Computed values

Compound	Space group	Case	Functional	Calculated band gap [eV]	experimental value
hexagonal Li3P	P63/mmc	+1.5% biaxial strain in the (11-20) plane, other dimensions held	DFT (PBEsol)	0.60	-
3C-SiC	F-43m	+1% biaxial strain in the (110) plane	GW (G0W0 from PBEsol)	2.14	unstrained SiC (3C, F-43m): band gap = 2.36 eV (300 K)